Simulation summary

| Formula | Symmetry | System | Method | Density of states within about 0.4 eV of the Fermi energy [states/eV per atom] |
|---|---|---|---|---|
| Rh2Al5 | P63/mmc | Pt substituting for Rh (9-fold site), 1 in 8 | hybrid DFT (HSE06) | 0.186 |
| tetragonal ScNbAs | P4/nmm | - | r2SCAN-L | 0.646 |
| rhombohedral Pt$_2$Te$_3$ | R$\bar{3}$c | Pb$_\text{Pt}$, 1 in every 12 substituted | rev-vdW-DF2 | 0.525 |
| Cu3AsSe4 | I-42m | N substituting for Se, 1 in 16 | DFT-PBEsol | 0.413 |